[r2SCAN+U] Rb9Ni8O17 (Cm, no. 8): enthalpy of formation = -1.2 eV atom⁻¹
[r2SCAN+rVV10] KNi2BeAs (I4/mmm, no. 139): enthalpy of formation = -0.4 eV atom⁻¹
[r2SCAN+rVV10] zeta-Ta4C3: enthalpy of formation = -0.7 eV atom⁻¹
[r2SCAN+U] Rb2CuFeF6 (I4/mmm, no. 139): enthalpy of formation = -2.6 eV atom⁻¹
[DFT (r2SCAN)] Ta4Fe3 (P6/mmm, no. 191): enthalpy of formation = -0.1 eV atom⁻¹
[DFT (PBE)] Li8Pb3 (R-3m, no. 166): enthalpy of formation = -0.3 eV atom⁻¹
[DFT (r2SCAN)] SrCrO2 (Amm2): enthalpy of formation = -2.5 eV atom⁻¹
[DFT (r2SCAN)] MnZrS2 (P63/mmc, no. 194): enthalpy of formation = -1.5 eV atom⁻¹
[DFT (r2SCAN)] chromic sulphate (Cr2(SO4)3) (R-3, no. 148): enthalpy of formation = -1.7 eV atom⁻¹; vs experiment: formation enthalpy -2949.7 kJ/mol (298 K)
[DFT (r2SCAN)] CsAuHfSe2S (Cmcm, no. 63), no spin: enthalpy of formation = -1.2 eV atom⁻¹
[r2SCAN+rVV10] TlFeSbCl6 (P-1, no. 2): enthalpy of formation = -1.1 eV atom⁻¹
[DFT (r2SCAN)] GdCr2GeAs (I4mm, no. 107): enthalpy of formation = -0.6 eV atom⁻¹
[DFT (r2SCAN)] AgIr(PO4)2 (C2/m, no. 12): enthalpy of formation = -1.6 eV atom⁻¹
[DFT (r2SCAN)] CsRhSn4 (I4/mcm, no. 140): enthalpy of formation = -0.3 eV atom⁻¹
[DFT (PBE)] LaMgZn2 (Fm-3m, no. 225): enthalpy of formation = -0.3 eV atom⁻¹
[DFT (r2SCAN)] Li2Mn5Ga5 (P4/mmm): enthalpy of formation = -0.2 eV atom⁻¹